Relaxed structures from a DFT study of Al(CH3CH(CH2)CH3)3 adsorbed on Al-terminated RuAl(100) precovered with 6.2 CO per nm²

They can include metastable forms and reference structures, such as a clean host or a free molecule. Learned potentials proposed many of the starting structures, and made any amorphous part.

A slab (Al72C10O10Ru54), relaxed in rev-vdW-DF2 with the first 72 atoms held:
146
Lattice="12.6974 0 0 0 12.6974 0 0 0 25" pbc="T T F"
Al 0 0 6
Al 4.233 0 6
Al 8.465 0 6
Al 2.116 2.116 6
Al 6.349 2.116 6
Al 10.581 2.116 6
Al 0 4.233 6
Al 4.233 4.233 6
Al 8.465 4.233 6
Al 2.116 6.349 6
Al 6.349 6.349 6
Al 10.581 6.349 6
Al 0 8.465 6
Al 4.233 8.465 6
Al 8.465 8.465 6
Al 2.116 10.581 6
Al 6.349 10.581 6
Al 10.581 10.581 6
Ru 2.116 0 7.496
Ru 6.349 0 7.496
Ru 10.581 0 7.496
Ru 0 2.116 7.496
Ru 4.233 2.116 7.496
Ru 8.465 2.116 7.496
Ru 2.116 4.233 7.496
Ru 6.349 4.233 7.496
Ru 10.581 4.233 7.496
Ru 0 6.349 7.496
Ru 4.233 6.349 7.496
Ru 8.465 6.349 7.496
Ru 2.116 8.465 7.496
Ru 6.349 8.465 7.496
Ru 10.581 8.465 7.496
Ru 0 10.581 7.496
Ru 4.233 10.581 7.496
Ru 8.465 10.581 7.496
Al 0 0 8.993
Al 4.233 0 8.993
Al 8.465 0 8.993
Al 2.116 2.116 8.993
Al 6.349 2.116 8.993
Al 10.581 2.116 8.993
Al 0 4.233 8.993
Al 4.233 4.233 8.993
Al 8.465 4.233 8.993
Al 2.116 6.349 8.993
Al 6.349 6.349 8.993
Al 10.581 6.349 8.993
Al 0 8.465 8.993
Al 4.233 8.465 8.993
Al 8.465 8.465 8.993
Al 2.116 10.581 8.993
Al 6.349 10.581 8.993
Al 10.581 10.581 8.993
Ru 2.116 0 10.489
Ru 6.349 0 10.489
Ru 10.581 0 10.489
Ru 0 2.116 10.489
Ru 4.233 2.116 10.489
Ru 8.465 2.116 10.489
Ru 2.116 4.233 10.489
Ru 6.349 4.233 10.489
Ru 10.581 4.233 10.489
Ru 0 6.349 10.489
Ru 4.233 6.349 10.489
Ru 8.465 6.349 10.489
Ru 2.116 8.465 10.489
Ru 6.349 8.465 10.489
Ru 10.581 8.465 10.489
Ru 0 10.581 10.489
Ru 4.233 10.581 10.489
Ru 8.465 10.581 10.489
Al 0.001 4.231 11.95
Al 0.001 0 11.952
Al 4.232 0 11.954
Al 2.118 2.115 11.969
Al 6.349 2.114 11.966
Al 10.58 2.114 11.964
Al 4.232 4.232 11.952
Al 8.464 4.24 11.954
Al 2.118 6.35 11.964
Al 6.351 6.354 11.973
Al 10.577 6.353 11.97
Al 4.242 8.465 11.958
Al 8.464 8.466 11.966
Al 12.69 8.466 11.954
Al 2.118 10.581 11.966
Al 6.352 10.578 11.976
Al 10.576 10.579 11.974
Al 8.465 12.688 11.958
Ru 2.116 0 13.523
Ru 6.349 0.005 13.513
Ru 10.582 0.004 13.514
Ru 0 2.116 13.512
Ru 4.232 2.116 13.522
Ru 8.466 2.116 13.519
Ru 2.116 4.233 13.512
Ru 6.349 4.228 13.5
Ru 10.582 4.228 13.499
Ru 0.004 6.348 13.5
Ru 4.228 6.348 13.512
Ru 8.465 6.365 13.527
Ru 2.116 8.464 13.52
Ru 6.367 8.464 13.533
Ru 10.564 8.464 13.527
Ru 0.004 10.581 13.501
Ru 4.228 10.581 13.514
Ru 8.466 10.563 13.533
Al 4.236 4.236 14.766
Al 8.466 4.243 14.756
Al 12.693 4.237 14.761
Al 4.243 8.464 14.763
Al 12.686 8.464 14.757
Al 4.236 12.694 14.771
Al 8.465 12.687 14.763
Al 12.694 12.693 14.766
Al 2.114 2.119 14.852
Al 6.351 2.118 14.854
Al 10.582 2.119 14.853
Al 2.114 6.348 14.853
Al 6.347 6.344 14.857
Al 10.586 6.344 14.852
Al 8.466 8.463 14.896
Al 2.114 10.579 14.855
Al 6.347 10.583 14.86
Al 10.586 10.583 14.857
C 2.046 2.193 16.874
C 6.357 2.228 16.875
C 10.661 2.236 16.872
C 6.28 6.124 16.866
C 10.751 6.176 16.861
C 2.005 6.26 16.872
C 8.481 8.433 16.906
C 2.007 10.574 16.875
C 10.786 10.635 16.869
C 6.248 10.695 16.878
O 1.998 2.248 18.023
O 6.364 2.311 18.024
O 10.717 2.324 18.019
O 6.272 6.004 18.013
O 10.831 6.094 18.008
O 1.924 6.197 18.019
O 1.927 10.569 18.024
O 10.894 10.632 18.017
O 6.214 10.736 18.029
O 8.489 8.416 18.061

A slab (Al72C10O10Ru54), relaxed in rev-vdW-DF2 with the first 72 atoms held:
146
Lattice="12.6974 0 0 0 12.6974 0 0 0 25" pbc="T T F"
Al 0 0 6
Al 4.233 0 6
Al 8.465 0 6
Al 2.116 2.116 6
Al 6.349 2.116 6
Al 10.581 2.116 6
Al 0 4.233 6
Al 4.233 4.233 6
Al 8.465 4.233 6
Al 2.116 6.349 6
Al 6.349 6.349 6
Al 10.581 6.349 6
Al 0 8.465 6
Al 4.233 8.465 6
Al 8.465 8.465 6
Al 2.116 10.581 6
Al 6.349 10.581 6
Al 10.581 10.581 6
Ru 2.116 0 7.496
Ru 6.349 0 7.496
Ru 10.581 0 7.496
Ru 0 2.116 7.496
Ru 4.233 2.116 7.496
Ru 8.465 2.116 7.496
Ru 2.116 4.233 7.496
Ru 6.349 4.233 7.496
Ru 10.581 4.233 7.496
Ru 0 6.349 7.496
Ru 4.233 6.349 7.496
Ru 8.465 6.349 7.496
Ru 2.116 8.465 7.496
Ru 6.349 8.465 7.496
Ru 10.581 8.465 7.496
Ru 0 10.581 7.496
Ru 4.233 10.581 7.496
Ru 8.465 10.581 7.496
Al 0 0 8.993
Al 4.233 0 8.993
Al 8.465 0 8.993
Al 2.116 2.116 8.993
Al 6.349 2.116 8.993
Al 10.581 2.116 8.993
Al 0 4.233 8.993
Al 4.233 4.233 8.993
Al 8.465 4.233 8.993
Al 2.116 6.349 8.993
Al 6.349 6.349 8.993
Al 10.581 6.349 8.993
Al 0 8.465 8.993
Al 4.233 8.465 8.993
Al 8.465 8.465 8.993
Al 2.116 10.581 8.993
Al 6.349 10.581 8.993
Al 10.581 10.581 8.993
Ru 2.116 0 10.489
Ru 6.349 0 10.489
Ru 10.581 0 10.489
Ru 0 2.116 10.489
Ru 4.233 2.116 10.489
Ru 8.465 2.116 10.489
Ru 2.116 4.233 10.489
Ru 6.349 4.233 10.489
Ru 10.581 4.233 10.489
Ru 0 6.349 10.489
Ru 4.233 6.349 10.489
Ru 8.465 6.349 10.489
Ru 2.116 8.465 10.489
Ru 6.349 8.465 10.489
Ru 10.581 8.465 10.489
Ru 0 10.581 10.489
Ru 4.233 10.581 10.489
Ru 8.465 10.581 10.489
Al 0.001 0 11.951
Al 4.232 0 11.952
Al 2.117 2.116 11.968
Al 6.35 2.116 11.965
Al 10.58 2.116 11.965
Al 0.001 4.232 11.952
Al 4.232 4.232 11.952
Al 8.465 4.241 11.956
Al 2.117 6.35 11.965
Al 6.352 6.353 11.974
Al 10.577 6.352 11.973
Al 4.241 8.465 11.956
Al 8.465 8.465 11.966
Al 12.689 8.465 11.956
Al 2.117 10.58 11.965
Al 6.352 10.577 11.974
Al 10.577 10.577 11.973
Al 8.465 12.689 11.956
Ru 2.116 0 13.516
Ru 6.348 0.004 13.506
Ru 10.582 0.004 13.506
Ru 0 2.116 13.515
Ru 4.232 2.116 13.518
Ru 8.465 2.116 13.52
Ru 2.116 4.232 13.517
Ru 6.348 4.228 13.507
Ru 10.582 4.228 13.507
Ru 0.004 6.348 13.506
Ru 4.228 6.348 13.508
Ru 8.465 6.366 13.53
Ru 2.116 8.465 13.521
Ru 6.366 8.465 13.531
Ru 10.564 8.465 13.53
Ru 0.004 10.582 13.505
Ru 4.228 10.582 13.508
Ru 8.465 10.564 13.53
Al 4.236 4.236 14.766
Al 8.465 4.244 14.76
Al 12.693 4.236 14.765
Al 4.244 8.465 14.761
Al 12.686 8.465 14.76
Al 4.236 12.694 14.766
Al 8.465 12.686 14.76
Al 12.694 12.694 14.765
Al 2.116 2.116 14.851
Al 6.349 2.116 14.853
Al 10.581 2.116 14.853
Al 2.116 6.349 14.853
Al 6.346 6.345 14.857
Al 10.585 6.345 14.856
Al 8.465 8.465 14.896
Al 2.116 10.581 14.853
Al 6.346 10.585 14.857
Al 10.585 10.585 14.856
C 2.094 2.107 16.875
C 6.305 2.113 16.877
C 10.647 2.109 16.875
C 6.222 6.21 16.871
C 10.724 6.217 16.87
C 2.098 6.296 16.876
C 8.469 8.466 16.906
C 2.097 10.643 16.876
C 6.223 10.723 16.871
C 10.723 10.718 16.869
O 2.078 2.1 18.027
O 6.274 2.11 18.028
O 10.695 2.103 18.026
O 6.172 6.152 18.021
O 10.785 6.164 18.02
O 2.085 6.258 18.027
O 2.082 10.687 18.027
O 6.173 10.785 18.021
O 10.784 10.775 18.019
O 8.471 8.467 18.061

A slab (Al72C10O10Ru54), relaxed in rev-vdW-DF2 with the first 72 atoms held:
146
Lattice="12.6974 0 0 0 12.6974 0 0 0 25" pbc="T T F"
Al 0 0 6
Al 4.233 0 6
Al 8.465 0 6
Al 2.116 2.116 6
Al 6.349 2.116 6
Al 10.581 2.116 6
Al 0 4.233 6
Al 4.233 4.233 6
Al 8.465 4.233 6
Al 2.116 6.349 6
Al 6.349 6.349 6
Al 10.581 6.349 6
Al 0 8.465 6
Al 4.233 8.465 6
Al 8.465 8.465 6
Al 2.116 10.581 6
Al 6.349 10.581 6
Al 10.581 10.581 6
Ru 2.116 0 7.496
Ru 6.349 0 7.496
Ru 10.581 0 7.496
Ru 0 2.116 7.496
Ru 4.233 2.116 7.496
Ru 8.465 2.116 7.496
Ru 2.116 4.233 7.496
Ru 6.349 4.233 7.496
Ru 10.581 4.233 7.496
Ru 0 6.349 7.496
Ru 4.233 6.349 7.496
Ru 8.465 6.349 7.496
Ru 2.116 8.465 7.496
Ru 6.349 8.465 7.496
Ru 10.581 8.465 7.496
Ru 0 10.581 7.496
Ru 4.233 10.581 7.496
Ru 8.465 10.581 7.496
Al 0 0 8.993
Al 4.233 0 8.993
Al 8.465 0 8.993
Al 2.116 2.116 8.993
Al 6.349 2.116 8.993
Al 10.581 2.116 8.993
Al 0 4.233 8.993
Al 4.233 4.233 8.993
Al 8.465 4.233 8.993
Al 2.116 6.349 8.993
Al 6.349 6.349 8.993
Al 10.581 6.349 8.993
Al 0 8.465 8.993
Al 4.233 8.465 8.993
Al 8.465 8.465 8.993
Al 2.116 10.581 8.993
Al 6.349 10.581 8.993
Al 10.581 10.581 8.993
Ru 2.116 0 10.489
Ru 6.349 0 10.489
Ru 10.581 0 10.489
Ru 0 2.116 10.489
Ru 4.233 2.116 10.489
Ru 8.465 2.116 10.489
Ru 2.116 4.233 10.489
Ru 6.349 4.233 10.489
Ru 10.581 4.233 10.489
Ru 0 6.349 10.489
Ru 4.233 6.349 10.489
Ru 8.465 6.349 10.489
Ru 2.116 8.465 10.489
Ru 6.349 8.465 10.489
Ru 10.581 8.465 10.489
Ru 0 10.581 10.489
Ru 4.233 10.581 10.489
Ru 8.465 10.581 10.489
Al 0.001 0 11.95
Al 4.231 0 11.952
Al 8.465 0 11.959
Al 2.118 2.118 11.967
Al 6.352 2.116 11.966
Al 10.576 2.12 11.97
Al 4.238 4.234 11.957
Al 8.464 4.236 11.964
Al 12.691 4.23 11.955
Al 2.12 6.349 11.963
Al 6.349 6.349 11.968
Al 10.584 6.349 11.967
Al 4.238 8.463 11.957
Al 8.464 8.462 11.964
Al 12.691 8.467 11.955
Al 2.118 10.579 11.967
Al 6.352 10.582 11.966
Al 10.576 10.578 11.97
Ru 2.116 0 13.515
Ru 6.348 0 13.489
Ru 10.581 0 13.499
Ru 0.003 2.116 13.506
Ru 4.229 2.117 13.515
Ru 8.465 2.137 13.536
Ru 2.117 4.232 13.525
Ru 6.364 4.213 13.517
Ru 10.561 4.23 13.524
Ru 0.01 6.349 13.482
Ru 4.213 6.349 13.522
Ru 8.488 6.349 13.509
Ru 2.117 8.465 13.525
Ru 6.364 8.485 13.517
Ru 10.561 8.467 13.524
Ru 0.003 10.581 13.506
Ru 4.228 10.581 13.515
Ru 8.465 10.561 13.536
Al 4.241 0 14.766
Al 8.463 0 14.754
Al 12.69 0 14.765
Al 4.245 4.231 14.768
Al 12.682 4.238 14.758
Al 6.364 6.349 14.753
Al 4.245 8.467 14.768
Al 12.682 8.459 14.758
Al 2.112 2.115 14.854
Al 6.347 2.101 14.863
Al 10.586 2.111 14.857
Al 8.461 4.252 14.883
Al 2.102 6.349 14.865
Al 10.599 6.349 14.858
Al 8.461 8.446 14.883
Al 2.112 10.583 14.854
Al 6.347 10.596 14.863
Al 10.586 10.586 14.857
C 6.279 1.899 16.873
C 2.063 2.038 16.877
C 10.695 2.034 16.877
C 8.389 4.382 16.894
C 1.889 6.349 16.875
C 10.907 6.348 16.853
C 8.389 8.315 16.894
C 2.062 10.659 16.877
C 10.694 10.664 16.877
C 6.279 10.798 16.873
O 6.265 1.795 18.021
O 2.028 1.984 18.027
O 10.736 2.011 18.028
O 8.367 4.433 18.046
O 1.743 6.349 18.018
O 11.043 6.348 17.999
O 8.367 8.264 18.046
O 2.028 10.713 18.027
O 10.735 10.686 18.028
O 6.266 10.902 18.021

A slab (Al72C10O10Ru54), relaxed in rev-vdW-DF2 with the first 72 atoms held:
146
Lattice="12.6974 0 0 0 12.6974 0 0 0 25" pbc="T T F"
Al 0 0 6
Al 4.233 0 6
Al 8.465 0 6
Al 2.116 2.116 6
Al 6.349 2.116 6
Al 10.581 2.116 6
Al 0 4.233 6
Al 4.233 4.233 6
Al 8.465 4.233 6
Al 2.116 6.349 6
Al 6.349 6.349 6
Al 10.581 6.349 6
Al 0 8.465 6
Al 4.233 8.465 6
Al 8.465 8.465 6
Al 2.116 10.581 6
Al 6.349 10.581 6
Al 10.581 10.581 6
Ru 2.116 0 7.496
Ru 6.349 0 7.496
Ru 10.581 0 7.496
Ru 0 2.116 7.496
Ru 4.233 2.116 7.496
Ru 8.465 2.116 7.496
Ru 2.116 4.233 7.496
Ru 6.349 4.233 7.496
Ru 10.581 4.233 7.496
Ru 0 6.349 7.496
Ru 4.233 6.349 7.496
Ru 8.465 6.349 7.496
Ru 2.116 8.465 7.496
Ru 6.349 8.465 7.496
Ru 10.581 8.465 7.496
Ru 0 10.581 7.496
Ru 4.233 10.581 7.496
Ru 8.465 10.581 7.496
Al 0 0 8.993
Al 4.233 0 8.993
Al 8.465 0 8.993
Al 2.116 2.116 8.993
Al 6.349 2.116 8.993
Al 10.581 2.116 8.993
Al 0 4.233 8.993
Al 4.233 4.233 8.993
Al 8.465 4.233 8.993
Al 2.116 6.349 8.993
Al 6.349 6.349 8.993
Al 10.581 6.349 8.993
Al 0 8.465 8.993
Al 4.233 8.465 8.993
Al 8.465 8.465 8.993
Al 2.116 10.581 8.993
Al 6.349 10.581 8.993
Al 10.581 10.581 8.993
Ru 2.116 0 10.489
Ru 6.349 0 10.489
Ru 10.581 0 10.489
Ru 0 2.116 10.489
Ru 4.233 2.116 10.489
Ru 8.465 2.116 10.489
Ru 2.116 4.233 10.489
Ru 6.349 4.233 10.489
Ru 10.581 4.233 10.489
Ru 0 6.349 10.489
Ru 4.233 6.349 10.489
Ru 8.465 6.349 10.489
Ru 2.116 8.465 10.489
Ru 6.349 8.465 10.489
Ru 10.581 8.465 10.489
Ru 0 10.581 10.489
Ru 4.233 10.581 10.489
Ru 8.465 10.581 10.489
Al 0.001 0.002 11.96
Al 8.456 0.001 11.976
Al 2.123 2.12 11.955
Al 6.348 2.108 11.966
Al 10.574 2.118 11.953
Al 0.002 4.233 11.965
Al 4.234 4.231 11.965
Al 8.464 4.23 11.964
Al 2.117 6.347 11.955
Al 10.583 6.349 11.951
Al 6.346 6.351 11.96
Al 0.002 8.463 11.965
Al 4.237 8.468 11.97
Al 8.458 8.467 11.97
Al 2.125 10.579 11.955
Al 6.349 10.588 11.97
Al 10.573 10.58 11.952
Al 4.239 12.692 11.972
Ru 2.106 0.001 13.497
Ru 6.349 0.003 13.542
Ru 10.59 0.001 13.487
Ru 0 2.116 13.522
Ru 4.247 2.1 13.513
Ru 8.446 2.12 13.521
Ru 2.098 4.233 13.526
Ru 6.368 4.217 13.524
Ru 10.585 4.233 13.493
Ru 0.001 6.349 13.525
Ru 8.465 6.349 13.503
Ru 4.232 6.362 13.514
Ru 2.111 8.463 13.512
Ru 6.349 8.482 13.539
Ru 10.586 8.465 13.5
Ru 0 10.581 13.513
Ru 4.25 10.578 13.513
Ru 8.448 10.579 13.517
Al 2.129 2.106 14.764
Al 10.566 2.113 14.755
Al 4.24 4.225 14.757
Al 10.573 6.348 14.764
Al 2.119 6.354 14.777
Al 6.354 6.35 14.76
Al 2.131 10.585 14.758
Al 10.567 10.585 14.754
Al 12.693 12.695 14.85
Al 6.346 2.108 14.886
Al 8.481 4.235 14.861
Al 12.683 4.23 14.863
Al 4.23 8.475 14.867
Al 8.472 8.465 14.856
Al 12.693 8.469 14.852
Al 6.349 10.595 14.886
Al 4.226 12.686 14.863
Al 8.474 12.696 14.856
C 8.772 0.017 16.855
C 6.312 2.116 16.901
C 12.468 4.246 16.874
C 8.724 4.284 16.866
C 8.68 8.402 16.868
C 4.047 8.508 16.88
C 12.62 8.479 16.876
C 6.381 10.632 16.898
C 3.953 12.63 16.863
C 12.628 12.667 16.873
O 8.903 0.03 18.001
O 8.855 4.285 18.012
O 12.321 4.258 18.016
O 8.787 8.394 18.016
O 12.568 8.484 18.026
O 3.953 8.553 18.027
O 3.837 12.601 18.01
O 12.58 12.649 18.023
O 6.314 2.101 18.054
O 6.397 10.652 18.052

A slab (Al73C22H27O10Ru54), relaxed in rev-vdW-DF2 with the first 72 atoms held:
186
Lattice="12.6974 0 0 0 12.6974 0 0 0 30" pbc="T T F"
Al 0 0 6
Al 4.233 0 6
Al 8.465 0 6
Al 2.116 2.116 6
Al 6.349 2.116 6
Al 10.581 2.116 6
Al 0 4.233 6
Al 4.233 4.233 6
Al 8.465 4.233 6
Al 2.116 6.349 6
Al 6.349 6.349 6
Al 10.581 6.349 6
Al 0 8.465 6
Al 4.233 8.465 6
Al 8.465 8.465 6
Al 2.116 10.581 6
Al 6.349 10.581 6
Al 10.581 10.581 6
Ru 2.116 0 7.496
Ru 6.349 0 7.496
Ru 10.581 0 7.496
Ru 0 2.116 7.496
Ru 4.233 2.116 7.496
Ru 8.465 2.116 7.496
Ru 2.116 4.233 7.496
Ru 6.349 4.233 7.496
Ru 10.581 4.233 7.496
Ru 0 6.349 7.496
Ru 4.233 6.349 7.496
Ru 8.465 6.349 7.496
Ru 2.116 8.465 7.496
Ru 6.349 8.465 7.496
Ru 10.581 8.465 7.496
Ru 0 10.581 7.496
Ru 4.233 10.581 7.496
Ru 8.465 10.581 7.496
Al 0 0 8.993
Al 4.233 0 8.993
Al 8.465 0 8.993
Al 2.116 2.116 8.993
Al 6.349 2.116 8.993
Al 10.581 2.116 8.993
Al 0 4.233 8.993
Al 4.233 4.233 8.993
Al 8.465 4.233 8.993
Al 2.116 6.349 8.993
Al 6.349 6.349 8.993
Al 10.581 6.349 8.993
Al 0 8.465 8.993
Al 4.233 8.465 8.993
Al 8.465 8.465 8.993
Al 2.116 10.581 8.993
Al 6.349 10.581 8.993
Al 10.581 10.581 8.993
Ru 2.116 0 10.489
Ru 6.349 0 10.489
Ru 10.581 0 10.489
Ru 0 2.116 10.489
Ru 4.233 2.116 10.489
Ru 8.465 2.116 10.489
Ru 2.116 4.233 10.489
Ru 6.349 4.233 10.489
Ru 10.581 4.233 10.489
Ru 0 6.349 10.489
Ru 4.233 6.349 10.489
Ru 8.465 6.349 10.489
Ru 2.116 8.465 10.489
Ru 6.349 8.465 10.489
Ru 10.581 8.465 10.489
Ru 0 10.581 10.489
Ru 4.233 10.581 10.489
Ru 8.465 10.581 10.489
Al 6.342 2.108 11.936
Al 4.208 4.233 11.94
Al 8.46 4.238 11.941
Al 6.343 6.361 11.944
Al 2.131 10.578 11.949
Al 12.689 0.015 11.998
Al 2.085 2.11 11.957
Al 10.59 2.105 11.986
Al 12.676 4.219 11.983
Al 2.086 6.346 11.964
Al 10.597 6.359 11.985
Al -0.001 8.432 11.978
Al 4.255 8.473 11.956
Al 8.472 8.489 11.969
Al 6.368 10.576 11.972
Al 10.581 10.598 11.983
Al 4.248 12.687 11.951
Al 8.492 12.694 11.98
Ru 4.234 2.104 13.47
Ru 8.428 2.11 13.482
Ru 2.067 4.227 13.51
Ru 6.314 4.244 13.478
Ru 10.568 4.262 13.5
Ru 4.25 6.356 13.474
Ru 8.419 6.382 13.47
Ru 2.154 8.467 13.475
Ru 6.357 8.465 13.519
Ru 10.59 8.458 13.505
Ru 0.014 10.573 13.465
Ru 4.265 10.582 13.503
Ru 8.494 10.606 13.522
Ru 2.158 12.669 13.492
Ru 6.352 12.684 13.509
Ru 10.639 0.07 13.708
Ru 12.631 2.053 13.665
Ru 12.662 6.374 13.72
Al 2.156 2.08 14.728
Al 4.206 4.233 14.736
Al 8.39 4.267 14.724
Al 6.331 2.114 14.754
Al 2.195 6.361 14.767
Al 2.219 10.536 14.841
Al 10.606 10.552 14.849
Al 8.435 0.01 14.869
Al 10.303 2.372 14.94
Al 12.665 4.205 14.886
Al 10.321 6.259 14.941
Al 6.337 6.357 14.855
Al 4.256 8.47 14.854
Al 8.472 8.489 14.852
Al 0.151 8.642 14.881
Al 6.368 10.572 14.866
Al 4.256 12.69 14.859
Al 0.304 12.394 15.027
C 11.734 1.019 15.368
C 12.022 6.836 15.639
O 11.072 1.711 16.466
H 0.529 3.206 16.517
O 12.56 7.7 16.467
C 4.019 8.277 16.842
C 1.881 10.44 16.826
C 10.909 10.447 16.849
C 4.201 0.152 16.874
H 11.894 4.468 16.911
C 6.286 6.253 16.864
C 8.57 8.398 16.863
C 6.252 10.49 16.876
C 8.534 12.576 16.887
H 1.505 5.588 17
H 8.657 3.001 17.281
H 2.824 3.468 17.333
C 0.11 3.931 17.253
C 1.195 4.857 17.8
H 1.393 1.069 17.924
H 10.077 5.098 17.873
H 0.035 12.648 17.907
O 4.183 0.209 18.024
O 6.235 6.225 18.016
O 3.885 8.167 17.983
O 8.648 8.38 18.013
O 1.722 10.294 17.959
O 11.038 10.308 17.982
O 6.207 10.446 18.029
O 8.63 12.429 18.023
Al 11.854 2.288 18.13
H 7.352 3.833 18.177
C 2.457 4.082 18.178
C 8.197 3.134 18.281
C 0.461 0.807 18.473
H 3.265 4.769 18.474
H 7.792 2.156 18.585
H 12.527 6.317 18.679
C 9.672 5.066 18.902
H 8.827 5.769 18.946
H 2.261 3.401 19.016
C 0.695 5.707 18.969
C 9.232 3.651 19.28
H 1.487 6.389 19.317
C 10.408 2.669 19.451
H 10.456 5.44 19.576
H 9.995 1.682 19.733
H 0.402 5.061 19.813
H 1.552 12.162 19.77
C 0.839 0.304 19.88
H 11.786 11.699 20.047
H 2.493 1.688 20.243
H 10.986 2.985 20.345
H 8.71 3.731 20.254
C 12.322 12.457 20.637
C 1.546 1.377 20.71
H 0.91 2.272 20.828
H 11.611 0.565 20.879
H 12.63 11.99 21.585
H 1.783 1.004 21.719

A slab (Al73C22H27O10Ru54), relaxed in rev-vdW-DF2 with the first 72 atoms held:
186
Lattice="12.6974 0 0 0 12.6974 0 0 0 30" pbc="T T F"
Al 0 0 6
Al 4.233 0 6
Al 8.465 0 6
Al 2.116 2.116 6
Al 6.349 2.116 6
Al 10.581 2.116 6
Al 0 4.233 6
Al 4.233 4.233 6
Al 8.465 4.233 6
Al 2.116 6.349 6
Al 6.349 6.349 6
Al 10.581 6.349 6
Al 0 8.465 6
Al 4.233 8.465 6
Al 8.465 8.465 6
Al 2.116 10.581 6
Al 6.349 10.581 6
Al 10.581 10.581 6
Ru 2.116 0 7.496
Ru 6.349 0 7.496
Ru 10.581 0 7.496
Ru 0 2.116 7.496
Ru 4.233 2.116 7.496
Ru 8.465 2.116 7.496
Ru 2.116 4.233 7.496
Ru 6.349 4.233 7.496
Ru 10.581 4.233 7.496
Ru 0 6.349 7.496
Ru 4.233 6.349 7.496
Ru 8.465 6.349 7.496
Ru 2.116 8.465 7.496
Ru 6.349 8.465 7.496
Ru 10.581 8.465 7.496
Ru 0 10.581 7.496
Ru 4.233 10.581 7.496
Ru 8.465 10.581 7.496
Al 0 0 8.993
Al 4.233 0 8.993
Al 8.465 0 8.993
Al 2.116 2.116 8.993
Al 6.349 2.116 8.993
Al 10.581 2.116 8.993
Al 0 4.233 8.993
Al 4.233 4.233 8.993
Al 8.465 4.233 8.993
Al 2.116 6.349 8.993
Al 6.349 6.349 8.993
Al 10.581 6.349 8.993
Al 0 8.465 8.993
Al 4.233 8.465 8.993
Al 8.465 8.465 8.993
Al 2.116 10.581 8.993
Al 6.349 10.581 8.993
Al 10.581 10.581 8.993
Ru 2.116 0 10.489
Ru 6.349 0 10.489
Ru 10.581 0 10.489
Ru 0 2.116 10.489
Ru 4.233 2.116 10.489
Ru 8.465 2.116 10.489
Ru 2.116 4.233 10.489
Ru 6.349 4.233 10.489
Ru 10.581 4.233 10.489
Ru 0 6.349 10.489
Ru 4.233 6.349 10.489
Ru 8.465 6.349 10.489
Ru 2.116 8.465 10.489
Ru 6.349 8.465 10.489
Ru 10.581 8.465 10.489
Ru 0 10.581 10.489
Ru 4.233 10.581 10.489
Ru 8.465 10.581 10.489
Al 6.349 2.104 11.947
Al 4.214 4.232 11.945
Al 8.466 4.233 11.947
Al 2.116 6.338 11.95
Al 10.577 6.361 11.943
Al -0.001 8.453 11.942
Al 8.492 0.004 11.997
Al 12.687 0.015 12.006
Al 2.095 2.099 11.959
Al 10.583 2.107 12.002
Al 12.682 4.199 11.971
Al 6.342 6.362 11.954
Al 4.248 8.47 11.964
Al 8.455 8.491 11.963
Al 2.13 10.571 11.953
Al 6.365 10.584 11.984
Al 10.579 10.619 11.979
Al 4.25 12.681 11.956
Ru 6.35 0.006 13.527
Ru 4.256 2.093 13.472
Ru 8.414 2.123 13.517
Ru 2.082 4.203 13.502
Ru 6.326 4.235 13.464
Ru 10.572 4.266 13.508
Ru 12.692 6.335 13.505
Ru 4.237 6.352 13.492
Ru 8.439 6.383 13.479
Ru 2.131 8.453 13.48
Ru 6.357 8.464 13.526
Ru 10.569 8.489 13.484
Ru 0.009 10.56 13.473
Ru 4.251 10.571 13.513
Ru 8.495 10.604 13.536
Ru 2.151 12.657 13.493
Ru 10.649 0.082 13.723
Ru 12.646 2.071 13.682
Al 2.182 2.067 14.735
Al 4.22 4.224 14.736
Al 8.405 4.296 14.739
Al 10.55 6.387 14.748
Al 0.004 8.457 14.742
Al 12.676 4.275 14.848
Al 2.126 6.341 14.762
Al 8.439 0.009 14.881
Al 6.33 2.13 14.869
Al 6.337 6.348 14.85
Al 4.248 8.459 14.858
Al 8.462 8.482 14.868
Al 2.184 10.505 14.852
Al 6.361 10.582 14.867
Al 10.608 10.565 14.867
Al 4.246 12.681 14.865
Al 10.301 2.368 14.964
Al 0.296 12.386 15.03
C 11.791 1.076 15.372
O 11.162 1.775 16.482
H 0.603 3.37 16.513
C 6.078 2.417 16.85
C 6.197 6.118 16.844
C 1.833 10.37 16.831
C 8.414 0.031 16.902
H 11.924 4.539 16.939
H 1.537 5.672 16.874
C 4.058 8.301 16.854
C 8.57 8.264 16.869
C 6.33 10.453 16.879
C 10.797 10.49 16.879
C 4.168 12.676 16.88
C 0.16 4.045 17.285
H 9.768 4.263 17.402
H 8.701 2.837 17.535
H 2.869 3.633 17.509
H 0.331 0.043 17.74
H 1.628 1.238 17.766
C 1.213 5.041 17.76
O 5.903 2.542 17.983
C 8.979 3.789 18.016
H 8.102 4.453 18.007
O 6.101 6.02 17.99
O 3.952 8.198 17.999
O 8.613 8.158 18.018
O 1.668 10.222 17.966
O 6.318 10.39 18.031
O 10.845 10.446 18.029
O 4.176 12.655 18.033
O 8.397 0.02 18.053
Al 12.035 2.323 18.134
C 0.731 0.897 18.333
C 2.48 4.349 18.256
H 12.491 6.577 18.393
H 3.273 5.083 18.472
C 0.675 6.04 18.782
H 1.443 6.787 19.037
H 2.278 3.783 19.176
C 9.491 3.563 19.441
H 10.793 5.305 19.444
H 10.104 1.485 19.452
C 10.587 2.482 19.489
H 1.968 12.29 19.538
C 1.184 0.356 19.703
H 0.376 5.526 19.708
H 12.299 11.552 19.837
H 8.626 3.22 20.042
C 9.956 4.894 20.03
H 9.146 5.641 20.026
H 2.708 1.871 20.101
C 0.04 12.357 20.444
H 11.07 2.512 20.485
C 1.81 1.446 20.575
H 11.932 0.366 20.697
H 1.095 2.267 20.761
H 10.302 4.773 21.068
H 0.4 11.91 21.384
H 2.112 1.043 21.554
